Calculated properties

Compound, System, Theory, Remark, Result
"P42/nmc tetragonal Hf₀.₅Zr₀.₅O₂, Sb on 6.25% of cation sites, compensating O vacancies on 1.56% of O sites", "zero stress, one Hf₁₅Zr₁₅Sb₂O₆₃ special quasirandom structure (SQS)", GGA-PBEsol, "not checked against measurements; the tetragonal cell is distorted, and is tetragonal only on average", ε_∞ (mean) 5.46
the gas-phase dissociative electron attachment e⁻ + ZnH(NiPr2) → Zn(NiPr2)⁻ + H, -, ωB97M-V//ωB97X-D3(BJ), not checked against measurements, thermodynamic threshold energy at 0 K 2.23 eV
O at an interstitial site in a-InGaZnO₄, "charge 0, as a peroxide ion, with O bonded to Ga at 1.91 Å, In at 2.13 Å, and O bonded to In at 2.19 Å, In at 2.33 Å", r²SCAN, a learned potential made the glass, d(O–O) 1.475 Å; wavenumber of the highest harmonic normal mode of the defect in a frozen host 898 1/cm; mean q_Bader of that O -0.71 e
clean TiN(100), "Mo(C6H6)2 adsorbed on a full inhibitor layer of aniline (bound by aniline → C6H6N* + ½ H2; 4.5 per nm²), lateral cell area: 1.78 nm²", optB88-vdW//r2SCAN+rVV10, not checked against measurements; a structure isn't fully relaxed, E_ads of the molecule (negative = bound) -0.73 eV
low quartz (SiO₂), "chromium atom occupying a silicon lattice site, charge -2, spin 2, about C2 symmetry, nucleus: Cr with 4 O at 1.97 to 1.98 Å, part of the defect and with the most spin", DD-PBE0 on HSE06 geometries, -, Voronoi spin population of the atom 3.713 electrons
H₂O⁺ + SbCl₃ + 2e⁻ fragmentation channel of gas-phase SbCl₃(OH₂) under electron impact, -, CCSD(T)//ωB97X-D3(BJ), not checked against measurements, thermodynamic threshold energy at 0 K 12.80 eV
Si₃N₄, "N PKA, single run in a 182-atom β-Si₃N₄ supercell at 0 K, 27.1 eV primary knock-on atom not on a threefold axis, with 3 Si nearest neighbours, launched along [-0.28 -0.4 0.68 1], 27° from head-on with one of them, on a line missing the N atom 2.8 Å ahead by 0.5 Å", PBEsol on r2SCAN geometries, not checked against measurements, stored energy of the relaxed damage 9.18 eV
clean Mo(110), "reaction MoCl5 → MoCl4* + Cl* at a full inhibitor layer of trimethylamine (bound by NMe3 → C3H8N* + ½ H2; 3.3 per nm²), less one molecule per cell,, lateral cell area: 1.54 nm²", optB88-vdW//r2SCAN+rVV10, "not checked against measurements; from a constrained structure, not a true saddle; other bonds change too", TS energy relative to separated reactants -4.90 eV; activation barrier from the adsorbed state 0.45 eV